Relaxed structures from a DFT study of these cases:
- N on O's site with added H near the interface of amorphous SiO2 on amorphous InGaZnO4
- N on O's site near the interface of amorphous SiO2 on amorphous InGaZnO4

They can include metastable forms and reference structures, such as a clean host or a free molecule. Learned potentials proposed many of the starting structures, and made any amorphous part.

A periodic cell (Ga20HIn20NO149Si35Zn20, charge +5, net moment 1 μB), relaxed in r2SCAN:
246
Lattice="11 0 0 0 11 0 0 0 26.3236" pbc="T T T"
Si 9.404 10.005 0.084
O 7.736 9.989 0.194
O 4.67 10.199 0.305
O 6.777 1.822 0.387
Zn 8.826 2.011 0.354
Zn 0.54 5.694 0.461
O 1.669 7.338 0.53
O 9.967 0.471 0.554
Ga 6.292 0.08 0.703
O 1.983 2.334 0.664
O 4.669 3.588 0.66
O 1.937 10.218 0.72
In 5.458 5.726 0.978
O 9.637 5.884 1.012
O 6.707 7.421 1.141
O 10.091 8.936 1.099
In 0.866 0.772 1.572
In 8.706 7.489 1.81
Ga 1.038 8.612 1.837
O 9.199 3.123 1.909
Zn 2.995 3.564 1.911
O 1.18 4.659 2.113
O 6.17 10.88 2.505
Zn 4.604 9.509 2.569
Ga 10.76 3.608 2.712
O 4.338 5.458 2.693
O 2.741 8.533 2.812
O 0.054 7.404 3.017
Zn 8.005 2.344 3.101
O 0.652 10.216 3.107
O 0.511 2.001 3.233
O 3.6 0.033 3.354
O 6.279 2.873 3.532
O 8.242 8.526 3.583
O 3.541 2.915 3.672
Zn 0.979 5.861 3.723
Zn 3.738 7.075 3.675
Ga 5.42 4.473 3.84
Zn 7.493 10.267 3.797
O 6.961 5.604 3.855
In 5.117 1.233 3.991
Ga 2.275 10.009 4.037
O 8.6 0.872 4.193
O 5.196 8.329 4.159
O 10.399 4.445 4.377
In 10.678 0.664 4.648
Zn 6.87 7.423 4.698
In 10.054 8.168 4.664
O 2.466 6.193 4.918
Ga 2.689 2.226 5.131
In 8.459 4.926 5.099
O 6.297 10.93 5.301
O 1.762 0.655 5.397
O 4.865 4.717 5.596
O 2.682 9.122 5.621
O 10.503 9.863 5.675
O 8.698 6.913 5.751
Zn 5.059 9.372 5.859
O 4.373 1.901 6.042
O 0.274 7.12 6.086
O 7.423 3.353 6.196
O 1.852 3.531 6.242
Zn 10.878 3.534 6.168
Ga 3.128 4.973 6.225
In 7.8 1.161 6.301
O 9.973 1.783 6.396
Ga 2.005 7.595 6.416
Ga 5.543 3.46 6.839
O 6.224 7.944 6.785
O 9.547 4.725 7.109
In 2.11 10.509 7.206
Ga 10.052 6.553 7.334
O 3.227 6.473 7.365
Zn 10.011 10.146 7.457
O 4.366 10.104 7.59
O 8.144 10.389 7.587
Ga 4.617 0.914 7.77
O 6.215 1.804 7.83
Zn 5.26 6.576 7.796
O 3.858 3.913 7.87
Ga 7.484 8.696 7.871
Ga 8.06 3.994 8.047
O 6.328 4.836 8.11
O 1.714 8.63 8.146
O 2.84 1.21 8.329
O 0.39 0.034 8.355
Zn 10.311 1.682 8.402
Ga 2.331 2.981 8.422
O 8.851 7.508 8.434
O 0.447 6.125 8.651
O 8.506 2.353 8.848
O 0.52 3.203 8.785
In 2.357 6.958 9.336
O 4.571 7.548 9.458
Ga 10.794 4.711 9.591
Ga 6.876 1.494 9.714
Zn 4.802 4.146 9.651
O 8.892 4.999 9.716
O 7.024 8.752 9.729
O 5.135 0.581 9.843
In 4.833 9.546 9.77
Zn 0.947 9.688 9.859
Ga 8.131 6.804 10.071
O 3.08 3.059 10.231
O 6.235 3.093 10.411
O 3.607 5.569 10.55
O 2.818 10.131 10.683
O 10.39 10.539 10.701
In 3.072 1.142 10.86
In 8.555 9.643 10.919
O 6.709 6.021 11.049
O 1.428 8.012 10.981
O 7.82 0.632 11.094
Ga 4.95 6.725 11.201
In 7.851 3.961 11.254
O 0.553 5.018 11.252
O 9.245 7.484 11.371
Zn 2.423 4.313 11.506
Ga 10.324 1.126 11.679
O 9.527 2.852 11.7
O 1.09 1.733 11.896
O 4.718 8.531 11.991
In 0.208 6.914 12.26
In 2.578 9.055 12.564
O 5.014 3.652 12.705
Zn 10.912 3.852 12.718
O 7.742 9.239 12.813
O 3.5 0.988 12.944
N 6.102 3.621 13.029
Zn 7.771 0.556 13.13
O 4.439 6.081 13.092
O 9.779 0.158 13.251
Ga 5.996 9.03 13.251
O 5.921 10.89 13.349
O 2.278 4.489 13.395
Zn 8.668 7.677 13.389
O 2.087 7.162 13.503
O 10.106 5.532 13.555
O 10.448 8.456 13.559
H 5.116 6.516 13.681
O 1.229 10.33 13.718
Si 2.971 5.846 13.924
Si 4.612 0.55 14.047
In 1.623 1.491 13.953
Si 10.652 9.98 14.032
O 10.824 2.649 14.226
O 6.188 7.54 14.332
O 8.047 2.052 14.435
O 3.945 10.131 14.702
O 5.002 1.789 14.93
Si 9.481 2.531 15.11
O 6.386 5.046 15.092
Si 9.702 5.487 15.134
O 8.495 6.646 15.164
Si 6.842 6.538 15.444
In 6.458 3.068 15.471
O 3.431 5.777 15.47
O 9.041 4.057 15.556
O 10.172 10.102 15.579
O 2.267 1.79 15.817
O 10.94 5.766 16.099
O 9.802 1.598 16.37
Si 4.016 9.87 16.352
Si 9.523 0.036 16.733
O 4.241 8.345 16.748
O 5.39 10.624 16.704
O 7.907 10.889 16.788
O 4.537 3.848 16.949
O 6.53 7.03 16.932
Si 3.53 5.171 16.974
O 2.72 10.498 17.046
Si 2.431 1.103 17.246
O 6.303 1.978 17.414
Si 6.557 0.307 17.543
O 2.033 4.809 17.464
Si 0.535 5.456 17.589
Si 5.197 7.489 17.762
O 4.286 6.169 18.006
O 3.73 1.636 18.094
Si 4.903 2.696 18.052
O 1.183 1.352 18.205
O 10.148 10.705 18.167
O 0.632 6.903 18.289
O 10.536 4.463 18.383
O 5.758 8.299 19.047
Si 10.956 0.79 19.077
O 6.456 10.882 19.083
O 9.949 2.028 19.365
O 5.375 3.289 19.445
Si 10.305 3.563 19.725
O 2.619 8.011 19.663
Si 1.132 7.358 19.751
Si 5.812 9.669 19.969
O 4.265 9.939 20.343
O 0.496 0.093 20.407
O 3.148 4.212 20.427
O 0.147 8.463 20.397
O 0.682 3.511 20.563
O 9.098 4.166 20.641
Si 4.707 3.985 20.743
O 1.207 6.055 20.7
Si 3.305 8.775 20.927
O 5.384 5.439 20.959
Si 1.733 4.589 21.103
Si 0.62 9.749 21.28
O 6.602 9.599 21.368
O 4.1 7.671 21.817
O 2.141 9.488 21.779
O 4.912 3.039 22.029
Si 8.801 3.952 22.218
Si 5.042 6.422 22.199
O 7.503 3.035 22.484
O 10.739 9.927 22.593
O 1.894 4.564 22.709
O 6.453 6.99 22.71
O 6.015 0.821 22.766
Si 6.667 10.341 22.834
O 10.163 3.372 22.878
O 8.923 8.039 22.859
Si 6.08 2.412 22.956
O 8.558 5.377 23.012
O 8.246 10.583 23.133
O 4.343 5.486 23.35
Si 7.936 6.852 23.29
Si 9.419 9.51 23.361
Si 2.909 4.932 23.896
O 5.986 9.5 24.026
Si 10.585 3.327 24.437
O 5.766 2.8 24.513
O 0.735 2.208 24.689
O 2.346 6.205 24.744
O 2.982 3.57 24.807
O 7.784 6.898 24.922
O 9.798 9.523 24.935
O 10.911 4.777 25.131
O 2.933 8.947 25.075
O 2.988 0.779 25.157
O 9.124 3.036 25.151
Si 2.222 2.234 25.363
In 6.25 8.307 25.612
In 8.753 5.123 25.652
Si 2.836 7.43 25.684
Si 3.135 10.333 25.923
Si 5.941 3.129 26.079
O 4.399 7.121 26.119
O 6.869 4.474 26.298

A periodic cell (Ga20HIn20NO149Si35Zn20, charge +4, net moment 2 μB), relaxed in r2SCAN:
246
Lattice="11 0 0 0 11 0 0 0 26.3236" pbc="T T T"
Si 9.382 10.026 0.113
O 7.714 10.005 0.2
O 4.684 10.198 0.241
O 6.745 1.828 0.356
Zn 8.791 2.057 0.462
Zn 0.506 5.694 0.501
O 1.633 7.351 0.522
O 9.943 0.493 0.584
O 4.629 3.619 0.606
Ga 6.273 0.101 0.716
O 1.989 2.349 0.662
O 1.949 10.239 0.717
In 5.428 5.731 0.95
O 9.599 5.909 1.004
O 10.055 8.947 1.13
O 6.672 7.434 1.156
In 0.869 0.787 1.569
In 8.668 7.492 1.842
Zn 2.978 3.582 1.921
Ga 1.015 8.609 1.861
O 9.133 3.145 2.025
O 1.13 4.661 2.145
O 6.149 10.846 2.505
Zn 4.614 9.478 2.615
O 4.326 5.454 2.678
Ga 10.718 3.612 2.783
O 2.723 8.513 2.819
O 0.032 7.397 3.043
O 0.663 10.218 3.087
O 0.492 1.997 3.236
O 6.148 2.871 3.249
Zn 7.947 2.376 3.267
O 3.605 -0.001 3.366
O 8.22 8.501 3.632
O 3.449 2.883 3.662
Zn 3.711 7.05 3.684
Ga 5.458 4.484 3.798
Zn 0.943 5.849 3.768
Zn 7.47 10.254 3.816
O 6.986 5.604 3.886
In 5.091 1.253 3.983
Ga 2.268 9.994 4.051
O 8.602 0.829 4.199
O 5.173 8.297 4.176
O 10.383 4.463 4.454
In 10.677 0.633 4.628
Zn 6.842 7.402 4.739
In 10.03 8.115 4.712
O 2.443 6.185 4.943
Ga 2.649 2.218 5.141
In 8.406 4.9 5.237
O 6.272 10.938 5.293
O 1.759 0.628 5.397
O 4.834 4.69 5.53
O 2.681 9.094 5.634
O 10.581 9.82 5.653
O 7.316 3.182 5.825
O 8.684 6.905 5.837
Zn 5.055 9.391 5.856
O 4.341 1.899 6.009
Zn 10.846 3.54 6.229
Ga 3.145 4.963 6.23
O 0.251 7.074 6.152
In 7.83 1.156 6.326
O 1.855 3.525 6.312
O 10.029 1.754 6.367
Ga 1.987 7.574 6.446
Ga 5.627 3.479 6.755
O 6.195 7.956 6.784
O 9.451 4.668 7.214
In 2.13 10.495 7.209
O 3.216 6.445 7.395
Ga 10.011 6.502 7.397
Zn 10.049 10.124 7.418
O 8.187 10.328 7.517
O 4.367 10.144 7.596
Ga 4.599 0.97 7.727
O 6.216 1.815 7.772
O 6.473 4.928 7.809
Zn 5.254 6.58 7.819
O 3.943 3.905 7.878
Ga 7.471 8.672 7.874
O 1.727 8.612 8.161
O 0.411 -0.001 8.349
O 2.831 1.231 8.316
Zn 10.368 1.66 8.376
Ga 2.347 3.009 8.384
Ga 8.012 4.02 8.388
O 8.786 7.455 8.509
O 8.533 2.24 8.682
O 0.408 6.114 8.717
O 0.532 3.2 8.809
In 2.352 6.963 9.375
O 4.573 7.571 9.483
Ga 6.896 1.543 9.652
Zn 4.763 4.113 9.706
Ga 10.819 4.676 9.677
O 6.963 8.908 9.689
In 4.834 9.602 9.735
O 5.137 0.68 9.852
O 8.911 4.954 9.88
Zn 0.952 9.707 9.875
O 6.527 3.361 9.989
O 3.062 3.091 10.218
Ga 8.177 6.755 10.16
O 3.62 5.59 10.587
O 2.84 10.155 10.664
O 10.386 10.593 10.687
In 8.533 9.731 10.828
In 3.089 1.175 10.87
O 1.402 8.05 11.005
O 7.814 0.742 11.067
O 6.71 6.063 11.096
O 0.604 5.046 11.304
Ga 4.96 6.748 11.25
O 9.231 7.54 11.423
In 7.797 3.949 11.518
Zn 2.477 4.316 11.573
Ga 10.335 1.161 11.695
O 9.571 2.886 11.68
O 1.105 1.757 11.909
O 4.707 8.533 12.03
O 5.013 3.309 12.301
In 0.184 6.944 12.303
In 2.595 9.084 12.566
O 7.739 9.419 12.711
N 6.119 3.242 12.806
Zn 10.947 3.869 12.757
O 3.44 0.911 12.953
Zn 7.753 0.592 13.094
O 4.492 6 13.143
Ga 6.015 9.097 13.216
O 9.796 0.185 13.26
Zn 8.574 7.815 13.424
O 5.891 10.941 13.392
O 2.274 4.468 13.457
O 2.146 7.145 13.457
O 10.099 5.528 13.571
O 10.403 8.459 13.617
H 5.247 5.686 13.707
O 1.222 10.314 13.713
Si 2.999 5.833 13.94
In 1.594 1.487 13.97
Si 10.644 9.995 14.041
Si 4.558 0.55 14.071
O 10.795 2.647 14.243
O 6.557 7.719 14.3
O 8.032 2.058 14.438
O 3.911 10.123 14.722
O 6.363 5.176 14.91
O 4.862 1.795 14.986
Si 9.451 2.538 15.134
In 6.34 3.149 15.201
Si 9.73 5.475 15.16
O 8.579 6.639 15.31
Si 6.922 6.599 15.423
O 3.418 5.805 15.499
O 9.019 4.064 15.566
O 10.205 10.137 15.597
O 2.156 1.787 15.856
O 0.019 5.681 16.082
O 9.784 1.619 16.402
Si 4.014 9.877 16.367
Si 9.531 0.052 16.747
O 5.407 10.61 16.683
O 4.223 8.348 16.757
O 7.924 10.862 16.786
O 4.601 3.894 16.891
O 6.497 7.02 16.902
Si 3.553 5.181 16.986
O 2.74 10.52 17.087
Si 2.428 1.122 17.276
O 6.329 1.987 17.329
Si 6.568 0.331 17.501
O 2.076 4.777 17.507
Si 0.576 5.428 17.591
Si 5.194 7.496 17.755
O 3.751 1.697 18.046
Si 4.964 2.715 17.976
O 4.288 6.178 18.033
O 10.161 10.721 18.18
O 1.223 1.345 18.301
O 0.663 6.898 18.254
O 10.559 4.468 18.407
O 5.777 8.319 19.024
Si 10.953 0.794 19.113
O 6.455 10.916 19.05
O 9.947 2.039 19.386
O 5.408 3.305 19.386
O 2.638 8.035 19.628
Si 10.31 3.57 19.746
Si 1.162 7.358 19.715
Si 5.833 9.695 19.937
O 4.287 9.952 20.33
O 3.155 4.156 20.401
O 0.171 8.446 20.386
O 0.432 0.085 20.461
O 0.681 3.506 20.591
O 1.259 6.045 20.647
Si 4.723 3.96 20.695
O 9.115 4.187 20.672
O 5.363 5.428 20.927
Si 3.326 8.785 20.9
Si 1.758 4.579 21.082
O 6.636 9.623 21.329
Si 0.625 9.724 21.292
O 4.107 7.668 21.786
O 2.162 9.496 21.754
O 4.941 3.014 21.98
Si 8.81 3.959 22.246
Si 5.043 6.413 22.168
O 7.514 3.037 22.488
O 6.469 6.973 22.64
O 10.785 9.847 22.638
O 1.91 4.595 22.685
O 6.043 0.815 22.775
Si 6.703 10.337 22.809
Si 6.088 2.409 22.945
O 10.156 3.368 22.921
O 8.925 8.027 22.895
O 8.556 5.374 23.06
O 8.286 10.582 23.098
O 4.353 5.494 23.338
Si 7.913 6.854 23.304
Si 9.434 9.496 23.387
Si 2.912 4.949 23.885
O 6.034 9.457 23.975
O 5.748 2.821 24.487
Si 10.573 3.322 24.484
O 0.728 2.205 24.708
O 2.345 6.22 24.73
O 2.968 3.579 24.781
O 7.715 6.901 24.927
O 9.784 9.543 24.964
O 2.99 0.795 25.145
O 2.905 8.96 25.062
O 9.125 3.031 25.217
O 10.907 4.78 25.156
Si 2.223 2.247 25.362
In 8.731 5.137 25.645
In 6.218 8.351 25.637
Si 2.806 7.447 25.682
Si 3.131 10.345 25.908
Si 5.917 3.14 26.06
O 4.369 7.148 26.124
O 6.852 4.479 26.287

A periodic cell (Ga20HIn20NO149Si35Zn20, charge +5, net moment 1 μB), relaxed in r2SCAN:
246
Lattice="11 0 0 0 11 0 0 0 26.3236" pbc="T T T"
Si 9.299 10.066 0.076
O 7.618 9.968 0.165
O 4.713 10.232 0.163
O 6.757 1.88 0.438
O 9.763 0.534 0.486
Zn 0.475 5.779 0.543
O 1.561 7.451 0.494
Zn 8.845 2.138 0.603
O 4.677 3.734 0.586
Ga 6.271 0.144 0.713
O 2.175 2.496 0.719
O 2.031 10.378 0.795
In 5.432 5.785 0.889
O 9.561 5.986 0.965
O 6.661 7.461 1.137
O 10.002 9.04 1.149
Ga 0.938 8.75 1.825
Zn 3.036 3.875 1.931
In 8.643 7.553 1.867
In 1.857 1 2.152
O 9.083 3.208 2.183
O 1.085 4.739 2.174
O 6.041 10.834 2.494
Zn 4.574 9.425 2.561
O 4.314 5.434 2.657
O 2.704 8.474 2.799
Ga 10.731 3.628 2.853
O 10.971 7.49 3.042
O 0.702 10.252 3.142
O 6.024 2.885 3.203
O 3.472 10.967 3.284
O 0.481 2.04 3.367
Zn 7.855 2.478 3.429
O 3.156 2.585 3.443
O 8.185 8.572 3.645
Zn 3.691 7.026 3.684
Ga 5.556 4.562 3.765
Zn 0.848 5.941 3.821
Zn 7.387 10.298 3.811
O 7.024 5.679 3.883
In 4.994 1.247 3.96
Ga 2.242 9.844 4.104
O 8.537 0.845 4.216
O 5.133 8.303 4.187
O 10.382 4.549 4.489
In 10.626 0.604 4.644
In 9.997 8.199 4.74
Zn 6.842 7.47 4.779
O 2.432 6.177 4.925
Ga 2.503 2.225 5.126
In 8.425 4.98 5.296
O 6.178 10.952 5.258
O 1.711 0.583 5.409
O 4.789 4.645 5.45
O 7.305 3.22 5.652
O 2.673 9.058 5.68
O 8.636 6.981 5.843
O 10.509 9.857 5.792
O 4.204 1.911 5.901
Zn 4.998 9.392 5.879
O 0.237 7.04 6.104
Ga 3.139 4.971 6.223
In 7.874 1.222 6.32
O 10.058 1.846 6.324
O 1.822 3.569 6.3
Zn 10.806 3.639 6.274
Ga 1.957 7.546 6.451
Ga 5.642 3.538 6.703
O 6.197 8.003 6.811
In 1.944 10.503 7.228
O 9.413 4.8 7.297
O 3.205 6.448 7.379
Ga 10.002 6.65 7.437
O 4.253 10.172 7.538
Ga 4.451 1.003 7.608
O 6.094 1.862 7.578
Zn 9.952 9.826 7.636
O 8.078 10.53 7.587
O 6.453 4.939 7.797
O 3.944 3.916 7.864
Zn 5.256 6.637 7.862
Ga 7.466 8.793 7.882
O 1.637 8.615 8.155
O 2.695 1.268 8.261
Zn 10.314 1.647 8.325
O 9.164 8.073 8.323
Ga 2.318 3.066 8.368
O 8.452 2.273 8.494
Ga 7.959 4.077 8.531
O 0.261 10.958 8.486
O 0.496 3.225 8.814
O 0.408 6.171 8.766
Ga 6.786 1.492 9.314
In 2.338 6.995 9.351
O 4.459 7.625 9.439
Ga 10.796 4.715 9.643
O 6.845 8.963 9.644
O 4.995 0.744 9.655
Zn 4.808 4.155 9.727
In 4.764 9.651 9.691
O 8.937 4.906 9.942
O 6.55 3.289 10.003
Zn 0.913 9.654 9.95
O 3.035 3.129 10.207
O 3.542 5.627 10.588
O 2.799 10.166 10.717
O 7.546 0.713 10.803
In 3.031 1.181 10.775
Ga 8.088 6.296 10.773
In 8.335 9.765 10.824
O 6.39 5.947 10.956
O 10.327 10.306 10.951
O 1.464 8.014 11.062
Ga 4.845 6.841 11.218
O 0.474 4.984 11.405
Zn 2.436 4.369 11.541
O 9.592 2.392 11.65
O 9.157 7.457 11.587
In 7.591 2.624 11.742
Ga 10.536 0.805 11.974
O 4.755 8.576 11.964
O 1.145 1.743 12.094
In 0.201 6.967 12.3
Zn 10.912 3.499 12.496
In 2.713 8.981 12.683
O 3.629 1.306 12.806
O 7.58 9.527 12.778
O 5.972 2.768 12.943
O 8.643 5.04 13.047
O 4.468 5.967 13.169
Ga 5.772 9.215 13.441
O 5.928 0.154 13.517
Si 5.06 1.526 13.531
O 2.437 4.219 13.473
O 2.068 6.881 13.465
Zn 8.515 8.008 13.481
O 9.882 0.011 13.573
H 5.264 5.633 13.65
N 9.663 5.317 13.699
O 1.322 10.121 13.722
O 10.393 8.287 13.78
Zn 7.891 0.187 13.864
Si 3.027 5.672 13.988
In 2.024 2.08 14.058
Si 10.833 9.805 14.235
O 10.821 2.836 14.291
O 6.74 7.726 14.313
O 4.127 9.252 14.441
O 8.134 2.064 14.475
O 6.398 5.194 14.929
O 4.734 2.072 15.004
Si 9.556 2.486 15.218
In 6.414 3.209 15.296
Si 6.897 6.615 15.501
Si 9.583 5.352 15.567
O 3.411 5.643 15.55
O 8.537 6.538 15.75
O 10.412 9.893 15.804
O 8.971 3.898 15.902
O 1.998 2.129 16.029
Si 4.08 9.732 16.019
O 0.046 5.569 16.119
O 9.959 1.438 16.348
O 5.493 10.505 16.261
O 2.818 10.663 16.343
O 7.976 10.805 16.5
Si 9.601 10.909 16.767
O 6.297 7.091 16.883
O 4.631 3.837 17.049
O 4.08 8.481 17.023
Si 2.453 1.054 17.123
Si 3.554 5.085 17.073
Si 6.562 0.182 17.24
O 6.331 1.855 17.247
O 2.074 4.695 17.593
Si 0.62 5.406 17.664
Si 5.061 7.504 17.85
O 3.785 1.492 17.975
Si 4.978 2.544 17.998
O 4.202 6.156 18.087
O 1.295 0.845 18.213
O 0.715 6.916 18.221
O 9.965 10.657 18.296
O 10.556 4.515 18.488
O 6.446 10.699 18.761
Si 10.971 0.662 19.11
O 5.755 8.175 19.147
O 10.113 2.026 19.282
O 5.424 3.043 19.448
O 2.672 8.106 19.583
Si 1.239 7.357 19.69
Si 10.347 3.536 19.782
Si 5.868 9.647 19.871
O 4.349 9.981 20.314
O 3.156 3.938 20.38
O 0.231 8.379 20.434
O 0.368 0.028 20.519
O 1.425 5.995 20.528
O 0.679 3.502 20.671
Si 4.726 3.811 20.699
O 9.114 4.069 20.706
O 5.28 5.323 20.854
Si 3.376 8.815 20.872
Si 1.827 4.536 21.069
O 6.74 9.722 21.213
Si 0.66 9.674 21.338
O 4.136 7.65 21.712
O 2.221 9.515 21.744
O 4.958 2.977 22.051
Si 5.063 6.379 22.065
Si 8.829 3.915 22.293
O 6.541 6.908 22.386
O 7.539 2.999 22.556
O 1.991 4.662 22.663
O 10.861 9.751 22.713
Si 6.765 10.32 22.745
O 6.081 0.782 22.833
O 8.947 7.986 22.846
Si 6.112 2.373 23.004
O 10.168 3.344 23
O 8.577 5.351 23.082
O 8.347 10.557 23.053
Si 7.891 6.844 23.219
O 4.422 5.553 23.336
Si 9.456 9.439 23.382
O 6.092 9.334 23.818
Si 2.975 5.016 23.879
O 5.782 2.802 24.538
Si 10.623 3.369 24.549
O 2.373 6.281 24.719
O 0.792 2.299 24.802
O 3.023 3.657 24.783
O 7.591 6.907 24.827
O 9.701 9.44 24.977
O 10.919 4.882 25.142
O 2.844 9.044 25.066
O 3.032 0.877 25.163
Si 2.298 2.334 25.418
O 9.213 3.126 25.368
In 8.716 5.243 25.575
In 6.191 8.418 25.607
Si 2.766 7.527 25.68
Si 3.132 10.419 25.905
Si 5.97 3.181 26.091
O 4.322 7.248 26.167
O 6.912 4.514 26.298

A periodic cell (Ga20HIn20NO149Si35Zn20, charge +5, net moment 1 μB), relaxed in r2SCAN:
246
Lattice="11 0 0 0 11 0 0 0 26.3236" pbc="T T T"
Si 9.408 10.008 0.079
O 7.739 9.992 0.192
O 4.675 10.199 0.302
O 6.779 1.824 0.395
Zn 8.827 2.012 0.361
Zn 0.543 5.698 0.461
O 1.671 7.342 0.53
O 9.971 0.473 0.553
Ga 6.295 0.081 0.705
O 1.991 2.337 0.667
O 4.672 3.591 0.663
O 1.941 10.221 0.721
In 5.46 5.728 0.98
O 9.64 5.888 1.013
O 6.71 7.423 1.141
O 10.095 8.937 1.093
In 0.869 0.777 1.571
In 8.709 7.495 1.81
Ga 1.038 8.616 1.835
O 9.197 3.133 1.911
Zn 2.996 3.571 1.913
O 1.181 4.666 2.115
O 6.167 10.883 2.506
Zn 4.601 9.514 2.57
Ga 10.758 3.618 2.712
O 4.335 5.464 2.694
O 2.738 8.538 2.814
O 0.051 7.411 3.019
Zn 8.001 2.356 3.102
O 0.65 10.223 3.106
O 0.508 2.009 3.23
O 3.598 0.036 3.357
O 6.274 2.88 3.533
O 8.241 8.533 3.581
O 3.538 2.92 3.673
Zn 0.979 5.87 3.724
Zn 3.733 7.08 3.678
Ga 5.416 4.48 3.843
Zn 7.493 10.275 3.797
O 6.957 5.612 3.857
In 5.113 1.239 3.992
Ga 2.271 10.013 4.038
O 8.596 0.882 4.191
O 5.191 8.336 4.159
O 10.399 4.457 4.377
In 10.676 0.675 4.644
Zn 6.865 7.432 4.696
In 10.052 8.178 4.665
O 2.46 6.204 4.926
Ga 2.686 2.237 5.135
In 8.459 4.942 5.1
O 6.295 10.938 5.3
O 1.758 0.665 5.397
O 4.857 4.725 5.597
O 2.674 9.13 5.626
O 10.496 9.877 5.672
O 8.691 6.93 5.756
Zn 5.054 9.382 5.857
O 4.368 1.911 6.045
O 0.268 7.141 6.098
O 7.42 3.366 6.193
O 1.85 3.542 6.246
Zn 10.876 3.547 6.169
Ga 3.123 4.984 6.232
In 7.798 1.173 6.297
O 9.97 1.795 6.391
Ga 2.001 7.605 6.429
Ga 5.542 3.475 6.84
O 6.213 7.952 6.785
O 9.546 4.742 7.106
In 2.104 10.522 7.206
Ga 10.047 6.568 7.344
O 3.218 6.48 7.379
Zn 10.006 10.162 7.453
O 4.359 10.116 7.586
O 8.139 10.398 7.592
Ga 4.611 0.927 7.772
O 6.216 1.809 7.821
Zn 5.252 6.59 7.808
O 3.856 3.924 7.878
Ga 7.478 8.701 7.864
Ga 8.056 4.013 8.041
O 6.327 4.856 8.1
O 1.719 8.644 8.16
O 2.835 1.22 8.335
O 0.385 0.047 8.354
Zn 10.309 1.698 8.399
Ga 2.328 2.991 8.429
O 8.843 7.519 8.447
O 0.442 6.139 8.658
O 8.508 2.376 8.839
O 0.517 3.219 8.786
In 2.349 6.968 9.357
O 4.563 7.55 9.478
Ga 10.792 4.723 9.599
Ga 6.872 1.507 9.695
Zn 4.788 4.167 9.659
O 8.889 5.016 9.716
O 7.003 8.765 9.719
O 5.131 0.59 9.838
In 4.819 9.553 9.753
Zn 0.945 9.697 9.861
Ga 8.117 6.809 10.085
O 3.071 3.072 10.239
O 6.237 3.114 10.375
O 3.601 5.585 10.586
O 2.824 10.133 10.694
O 10.392 10.548 10.7
In 3.057 1.15 10.868
In 8.549 9.67 10.866
O 1.395 8.023 10.993
O 7.841 0.676 11.068
O 6.698 6.012 11.059
In 7.86 3.945 11.236
Ga 4.955 6.728 11.237
O 0.546 5.041 11.257
O 9.197 7.506 11.4
Zn 2.408 4.321 11.521
Ga 10.312 1.137 11.675
O 9.544 2.873 11.699
O 1.081 1.735 11.891
O 4.703 8.508 12.019
In 0.152 6.929 12.27
In 2.569 9.04 12.565
O 4.98 3.555 12.652
Zn 10.925 3.867 12.737
O 7.738 9.373 12.759
O 3.479 1.039 12.956
N 6.07 3.534 12.972
Zn 7.765 0.539 13.114
O 4.441 6.003 13.145
Ga 5.996 9.078 13.223
O 9.798 0.184 13.262
O 5.877 10.933 13.322
O 2.231 4.46 13.416
Zn 8.579 7.767 13.434
O 2.095 7.133 13.475
O 10.098 5.519 13.57
O 10.403 8.458 13.579
O 1.228 10.311 13.713
H 5.186 5.797 13.755
Si 2.943 5.815 13.941
In 1.595 1.491 13.953
Si 10.647 9.985 14.032
Si 4.589 0.589 14.055
O 10.808 2.655 14.241
O 6.467 7.669 14.304
O 8.026 2.044 14.426
O 3.927 10.167 14.705
O 4.999 1.821 14.942
O 6.349 5.123 14.937
Si 9.458 2.516 15.109
Si 9.716 5.458 15.153
O 8.55 6.622 15.269
In 6.456 3.124 15.439
Si 6.893 6.574 15.422
O 3.394 5.75 15.488
O 8.998 4.04 15.559
O 10.185 10.107 15.584
O 2.26 1.776 15.812
O 10.99 5.668 16.091
Si 4.018 9.885 16.348
O 9.783 1.595 16.377
Si 9.527 0.03 16.739
O 4.249 8.35 16.711
O 5.395 10.634 16.695
O 7.914 10.864 16.795
O 4.598 3.877 16.944
O 6.49 6.977 16.912
Si 3.532 5.16 16.992
O 2.733 10.504 17.071
Si 2.436 1.11 17.25
O 6.328 1.986 17.395
Si 6.566 0.312 17.532
O 2.056 4.748 17.504
Si 0.557 5.404 17.597
Si 5.181 7.489 17.743
Si 4.935 2.7 18.041
O 4.254 6.187 18.016
O 3.74 1.667 18.073
O 1.192 1.36 18.215
O 10.163 10.7 18.167
O 0.654 6.866 18.27
O 10.541 4.435 18.397
O 5.76 8.311 19.014
Si 10.969 0.78 19.082
O 6.448 10.896 19.075
O 9.955 2.008 19.387
O 5.393 3.28 19.444
O 2.625 8.003 19.644
Si 10.31 3.543 19.743
Si 1.143 7.339 19.731
Si 5.81 9.673 19.952
O 4.263 9.932 20.333
O 0.516 0.072 20.403
O 3.158 4.192 20.429
O 0.154 8.443 20.376
O 0.689 3.497 20.578
Si 4.718 3.969 20.742
O 9.102 4.153 20.652
O 1.224 6.041 20.687
Si 3.311 8.76 20.913
O 5.394 5.424 20.957
Si 1.744 4.577 21.103
Si 0.627 9.723 21.269
O 6.601 9.595 21.351
O 4.112 7.658 21.799
O 2.145 9.458 21.775
O 4.921 3.027 22.03
Si 8.805 3.942 22.229
Si 5.051 6.411 22.192
O 7.509 3.023 22.495
O 10.745 9.904 22.582
O 1.902 4.565 22.709
O 6.461 6.981 22.703
O 6.019 0.81 22.767
Si 6.671 10.33 22.822
O 10.17 3.365 22.886
O 8.93 8.027 22.86
Si 6.085 2.4 22.962
O 8.56 5.366 23.023
O 8.252 10.572 23.114
O 4.351 5.483 23.349
Si 7.94 6.844 23.293
Si 9.423 9.501 23.354
Si 2.916 4.933 23.896
O 5.995 9.484 24.014
Si 10.591 3.325 24.445
O 5.767 2.789 24.518
O 0.741 2.207 24.696
O 2.353 6.207 24.743
O 2.988 3.572 24.809
O 7.784 6.896 24.924
O 9.799 9.53 24.928
O 10.917 4.777 25.135
O 2.936 8.949 25.075
O 2.995 0.782 25.159
O 9.129 3.036 25.159
Si 2.229 2.236 25.366
In 6.253 8.308 25.612
In 8.756 5.122 25.655
Si 2.839 7.433 25.685
Si 3.139 10.335 25.922
Si 5.942 3.129 26.082
O 4.402 7.124 26.121
O 6.869 4.475 26.296
